First-principles data

YHfIr2 in P4/mmm, Ti incorporated on the Hf sublattice (Ti_Hf), 1/8 substitution by GGA-PBEsol -> density of states within about 0.4 eV of the Fermi level 0.658 states/eV per atom
PtNi2 in C2/m, (010) surface, 5.5 Å film by HSE (remark: doubtful: the run may have ended in a false, metastable or unconverged electronic or spin state) -> density of states within about 0.2 eV of the Fermi level 0.252 states/eV per atom, spin polarisation near the Fermi level -39.73 %, largest spin moment on one atom 1.352 μB
BaZn, (110) film, about 11 Å thick by r²SCAN -> density of states within about 0.2 eV of the Fermi level 0.933 states/eV per atom
Mg5Pd4In4 in P-1 by r²SCAN+SOC -> density of states within about 0.4 eV of the Fermi level 0.257 states/eV per atom
SrPt3 in R-3m, neutral Sr vacancy (V_Sr) (20-fold site), calculated in a cell of 36 atoms by HSE -> density of states within about 0.4 eV of the Fermi level 0.421 states/eV per atom
ScFeSi in P4/nmm, (100) surface, 7.8 Å thick film by HSE12s (remark: doubtful: it includes the strain energy of another functional's geometry) -> surface energy 0.42 J/m²
TiNiCuAl in F-43m, (110) surface, 8.3 Å thick film by r²SCAN -> mean distance to the nearest neighbour 2.480 Å, distance between the film's outermost nuclei 6.369 Å, shortest distance between two atoms 2.409 Å
Cs2K2Zn4SbP3 in Cm by GGA-PBEsol -> volume 27.4 Å³ per atom
MnCu3O4 in Fmmm by r²SCAN -> mean distance from Mn to its 4 nearest neighbours 1.902 Å
Ga3Al3As5Sb in Pm, neutral Al vacancy (V_Al) (site 2 of 3), relative to the pure elements, supercell of 24 atoms by HSE (remark: doubtful: it includes the strain energy of another functional's geometry) -> formation energy 3.25 eV
Cd2SeTe in Cm by HSE -> theoretical widest gap near the Fermi level 1.315 eV, theoretical gap between filled and empty levels 1.315 eV
Zr2Ti2CrN5 in R3m, neutral Zr vacancy (V_Zr) (site 2 of 2), relative to the pure elements, supercell of 40 atoms by SCAN+rVV10 (remark: doubtful: it includes the strain energy of another functional's geometry) -> formation energy 2.75 eV